orthorhombic Ba4Pd3In (Pmm2) by r²SCAN → bare conduction-electron plasma energy Ep 2.42 eV, lowest of the three principal unscreened plasma energies 1.43 eV, energy of the lowest-lying plasmon 6.13 eV, percentage of solar radiation absorbed by an opaque slab 51 %, VLT (10 nm film) 38 %, spectral width of the indefinite-permittivity range 0.00 eV
tetragonal SrCrF4 (I4/mcm) by r2SCAN+U → conduction-band density-of-states effective mass 1.2 mₑ, conduction-band effective DOS at 300 K 3.4e+19 per cm³, energy separation to the next conduction band of the same spin 0.22 eV, energy of the opposite-spin conduction band minimum above the CBM 0.05 eV, mh 29 mₑ, hole density-of-states effective mass 17 mₑ
tetragonal Pt2NiSn (I4/mmm) by r²SCAN → shortest Pt–Ni bond length 2.75 angstrom, shortest Pt–Sn bond length 2.75 angstrom
tetragonal Y2PdAu3Al4 (P-4m2) by r²SCAN → E_f -0.83 eV/atom
tetragonal Ca4SiP (P4/mmm) by r²SCAN → bare conduction-electron plasma energy Ep 2.63 eV, lowest of the three principal unscreened plasma energies 2.51 eV, energy of the lowest-lying plasmon 0.98 eV, interband transition threshold 1.46 eV, width Δ(ħω) of the transparency band above the plasmon 0.47 eV, percentage of solar radiation absorbed by an opaque slab 70 %
hexagonal LuRhSn (P-62m) by r²SCAN → avg. Bader charge (Lu) 1.63 e, avg. Bader charge (Rh) -1.42 e, avg. Bader charge (Sn) -0.21 e
monoclinic Tl4Sb2O5 (Cm) by r2SCAN shifted to the HSE06 gap → refractive index at 589 nm in a direction 29° from the a axis 2.39, refractive index nb at 589 nm 2.48, refractive index n for 589 nm light polarised at 35° to the c axis 2.48
tetragonal Li2IrPtCd2In2 (P-4m2) by r²SCAN → avg. Bader charge (Li) 0.86 e, avg. Bader charge (Ir) -1.38 e, avg. Bader charge (Pt) -1.33 e, avg. Bader charge (Cd) 0.16 e, avg. Bader charge (In) 0.34 e
orthorhombic YFeC2 (Amm2) by r²SCAN → minimum C–C interatomic distance 1.41 angstrom, shortest Fe–C bond length 1.91 angstrom, shortest Y–C bond length 2.60 angstrom
orthorhombic ZrGeTe3Se (Cmc2_1) by r2SCAN+rVV10 → mean atomic volume 28.8 A^3/atom
orthorhombic Ba3Sr3Ag2Zn (Amm2) by r²SCAN → E_f -0.09 eV/atom
HfMo2 (I4/mmm) by r²SCAN → colour parameter L* 81, a* -1, CIELAB b* (+ yellow, − blue) 0.00, metric chroma C*ab 1
orthorhombic Sc3PdC (Imma) by r²SCAN → bulk modulus 112 GPa
orthorhombic MgRhGa2 (Cmcm) by r²SCAN → spectral reflectance R(λ) at 450 nm 50 %, spectral reflectance R(λ) at 550 nm 47 %, spectral reflectance R(λ) at 633 nm 48 %, spectral reflectance R(λ) at 650 nm 49 %
rhombohedral Na4TlIn3O8 (R-3m) by r²SCAN → energy spacing of the two uppermost valence bands 0.00 eV
Hf3Ir5B2 (P4/mbm) by r²SCAN → N(EF) including spin-orbit coupling 0.25 per eV per atom, E_coh with spin-orbit coupling 7.12 eV/atom
C20H30N4O10 (P-1) by HSE → calculated smallest direct band-gap energy Eg,dir 4.56 eV, calculated Eg (with SOC) 4.53 eV
monoclinic Sc6TeSe2S3 (C2/m) by r²SCAN → stiffness matrix element C11 197 GPa, stiffness matrix element C12 34.4 GPa, stiffness matrix element C13 43.6 GPa, stiffness matrix element C22 151 GPa, stiffness matrix element C23 86.2 GPa, stiffness matrix element C33 144 GPa
trigonal MnTiTe4 (P-3m1) by r2SCAN+rVV10 → stiffness matrix element C11 76.3 GPa, stiffness matrix element C12 18.9 GPa, stiffness matrix element C13 20.4 GPa, stiffness matrix element C33 30.2 GPa, stiffness matrix element C44 10.3 GPa, stiffness matrix element C14 -5.5 GPa
monoclinic RbCeBr5 (C2/c) by r2SCAN+rVV10 → E_f -1.81 eV/atom
tetragonal ZrCo4P2 (P4_2/mnm) by r²SCAN → net magnetic moment μ 0.00 μB/atom
SrCaPd2Ga2 (P-3m1) by r²SCAN → real permittivity ε′ at 633 nm -11, imaginary relative permittivity (2nk) at 633 nm 5.9
rhombohedral K2TiW3O12 (R-3m) by r²SCAN → avg. Bader charge (K) 0.93 e, avg. Bader charge (Ti) 2.40 e, avg. Bader charge (W) 3.19 e, avg. Bader charge (O) -1.15 e
tetragonal ScPdAgAu (I-4m2) by r²SCAN → bare conduction-electron plasma energy Ep 4.49 eV, lowest of the three principal unscreened plasma energies 4.32 eV, energy of the lowest-lying plasmon 10.10 eV, percentage of solar radiation absorbed by an opaque slab 46 %, VLT (10 nm film) 27 %, spectral width of the indefinite-permittivity range 0.00 eV
hexagonal YbHg3 (P6_3/mmc) by r²SCAN → compression modulus 50 GPa
Hf2AuP (R-3m) by r²SCAN → shortest Hf–P bond length 2.55 angstrom, shortest Hf–Au bond length 2.87 angstrom
Hf2RhIrGe2 (Pmc21) by r²SCAN → ρλ product along the least favorable axis 22.4 ×10⁻¹⁶ Ω m²
orthorhombic Au3Ga2Bi (Pmmn) by r²SCAN → stiffness matrix element C11 83.6 GPa, stiffness matrix element C12 69.1 GPa, stiffness matrix element C13 61.1 GPa, stiffness matrix element C22 126 GPa, stiffness matrix element C23 71.2 GPa, stiffness matrix element C33 186 GPa
tetragonal MgAu5Bi (P4/mmm) by r²SCAN → mean atomic volume 20.3 A^3/atom
cubic Ta4Pt2C (Fd-3m) by r²SCAN → DOS(EF) 0.65 per eV per atom
orthorhombic Y2AgSn (Amm2) by r²SCAN → plasma energy ħω_p 2.59 eV, r.m.s. Fermi speed 3.83 ×10⁵ m/s, λ × ρ0 29.4 ×10⁻¹⁶ Ω m², ωp,min 1.95 eV, ħω_p (max) 3.52 eV, product of resistivity and electron mean free path along the most favourable axis 17.3 ×10⁻¹⁶ Ω m²
monoclinic C3H5N5O (P2_1/c) by r2SCAN+rVV10 → average QTAIM atomic volume of C 5.0 Å^3, average QTAIM atomic volume of H 2.5 Å^3, average QTAIM atomic volume of O 16.0 Å^3, average QTAIM atomic volume of N 16.2 Å^3